[a collision-limit estimate on CCSD(T)//PBE0-D3(BJ)] gas-phase reaction NiCl2(NMe3) → NiCl2 + NMe3 (remark: not checked against measurements; the program warned about an electronic state): maximum possible log10 k∞ at 200 °C, k∞ in s⁻¹ = 0.7, maximum possible log10 k∞ at 300 °C, k∞ in s⁻¹ = 3.5, maximum possible log10 k∞ at 400 °C, k∞ in s⁻¹ = 5.5
[a collision-limit estimate on ωB97M-V//PBE0-D3(BJ)] the gas-phase reaction Lu(OMe)3 → Lu(OMe)2 + OMe (remark: not checked against measurements): maximum possible log10 k∞ at 200 °C, k∞ in s⁻¹ = -30.4, maximum possible log10 k∞ at 300 °C, k∞ in s⁻¹ = -21.8, maximum possible log10 k∞ at 400 °C, k∞ in s⁻¹ = -15.8
[a collision-limit estimate on PBE0-D3(BJ)] the gas-phase reaction Zr(allyl)Cl3 → ZrCl3 + allyl (remark: not checked against measurements): maximum possible log10 k∞ at 400 °C, k∞ in s⁻¹ = -1.6
[a collision-limit estimate on ωB97M(2)//PBE0-D3(BJ)] gas-phase reaction Rh(iPr-amd)(CO)2 → Rh(iPr-amd)(CO) + CO, iPr-amd: N,N'-diisopropylacetamidinato (remark: not checked against measurements): maximum possible log10 k∞ at 300 °C, k∞ in s⁻¹ = -2.0, maximum possible log10 k∞ at 400 °C, k∞ in s⁻¹ = 1.1
[a collision-limit estimate on PBE0-D3(BJ)] the gas-phase reaction LaCp2H → LaCp2 + H (remark: not checked against measurements): maximum possible log10 k∞ at 200 °C, k∞ in s⁻¹ = -13.4, maximum possible log10 k∞ at 300 °C, k∞ in s⁻¹ = -8.1, maximum possible log10 k∞ at 400 °C, k∞ in s⁻¹ = -4.4
[a collision-limit estimate on CCSD(T)//PBE0-D3(BJ)] gas-phase reaction Cu(dmamp) → Cu + dmamp, dmamp: 1-dimethylamino-2-methyl-2-propoxo (remark: not checked against measurements; the program warned about an electronic state): maximum possible log10 k∞ at 200 °C, k∞ in s⁻¹ = -20.9, maximum possible log10 k∞ at 300 °C, k∞ in s⁻¹ = -14.3, maximum possible log10 k∞ at 400 °C, k∞ in s⁻¹ = -9.6
[a collision-limit estimate on ωB97M(2)//PBE0-D3(BJ)] gas-phase reaction [AlMe2(OAc)]2 → 2 AlMe2(OAc) (remark: not checked against measurements): maximum possible log10 k∞ at 200 °C, k∞ in s⁻¹ = 6.1, maximum possible log10 k∞ at 300 °C, k∞ in s⁻¹ = 8.3, maximum possible log10 k∞ at 400 °C, k∞ in s⁻¹ = 9.8
[a collision-limit estimate on PBE0-D3(BJ)] gas-phase reaction AlMeCl2 → AlMeCl + Cl (remark: not checked against measurements): maximum possible log10 k∞ at 200 °C, k∞ in s⁻¹ = -36.8, maximum possible log10 k∞ at 300 °C, k∞ in s⁻¹ = -27.5, maximum possible log10 k∞ at 400 °C, k∞ in s⁻¹ = -20.9
[a collision-limit estimate on r²SCAN-D4//PBE0-D3(BJ)] the gas-phase reaction MgCp(OSiMe3) → MgCp + OSiMe3 (remark: not checked against measurements): maximum possible log10 k∞ at 200 °C, k∞ in s⁻¹ = -32.6, maximum possible log10 k∞ at 300 °C, k∞ in s⁻¹ = -23.7, maximum possible log10 k∞ at 400 °C, k∞ in s⁻¹ = -17.4
[a collision-limit estimate on r²SCAN-D4//PBE0-D3(BJ)] gas-phase reaction Mo(CO)5(PH3) → Mo(CO)5 + PH3 (remark: not checked against measurements): maximum possible log10 k∞ at 200 °C, k∞ in s⁻¹ = 2.4, maximum possible log10 k∞ at 300 °C, k∞ in s⁻¹ = 5.1, maximum possible log10 k∞ at 400 °C, k∞ in s⁻¹ = 6.9
[a collision-limit estimate on ωB97M-V//PBE0-D3(BJ)] gas-phase reaction [InMe2Cl]2 → 2 InMe2Cl (remark: not checked against measurements): maximum possible log10 k∞ at 200 °C, k∞ in s⁻¹ = 3.9, maximum possible log10 k∞ at 300 °C, k∞ in s⁻¹ = 6.5, maximum possible log10 k∞ at 400 °C, k∞ in s⁻¹ = 8.3
[a collision-limit estimate on ωB97M-V//PBE0-D3(BJ)] gas-phase reaction LaCp2(NHtBu) → LaCp2 + NHtBu (remark: not checked against measurements): maximum possible log10 k∞ at 200 °C, k∞ in s⁻¹ = -21.3, maximum possible log10 k∞ at 300 °C, k∞ in s⁻¹ = -14.0, maximum possible log10 k∞ at 400 °C, k∞ in s⁻¹ = -8.8
[a collision-limit estimate on PBE0-D3(BJ)] gas-phase reaction VPhCl3 → VCl3 + Ph (remark: not checked against measurements): maximum possible log10 k∞ at 300 °C, k∞ in s⁻¹ = 0.1, maximum possible log10 k∞ at 400 °C, k∞ in s⁻¹ = 2.9
[a collision-limit estimate on ωB97M-V//PBE0-D3(BJ)] gas-phase reaction Ni(OAc)2 → Ni(OAc) + OAc (remark: not checked against measurements; a ground state's spin is unsure): maximum possible log10 k∞ at 200 °C, k∞ in s⁻¹ = -26.6, maximum possible log10 k∞ at 300 °C, k∞ in s⁻¹ = -18.7, maximum possible log10 k∞ at 400 °C, k∞ in s⁻¹ = -13.1
[a collision-limit estimate on ωB97M(2)//PBE0-D3(BJ)] gas-phase reaction LaCp2(vinyl) → LaCp2 + vinyl (remark: not checked against measurements): maximum possible log10 k∞ at 200 °C, k∞ in s⁻¹ = -17.0, maximum possible log10 k∞ at 300 °C, k∞ in s⁻¹ = -10.6, maximum possible log10 k∞ at 400 °C, k∞ in s⁻¹ = -6.2
[a collision-limit estimate on PBE0-D3(BJ)] the gas-phase reaction [La(OMe)3]2 → 2 La(OMe)3 (remark: not checked against measurements): maximum possible log10 k∞ at 200 °C, k∞ in s⁻¹ = -2.9, maximum possible log10 k∞ at 300 °C, k∞ in s⁻¹ = 0.9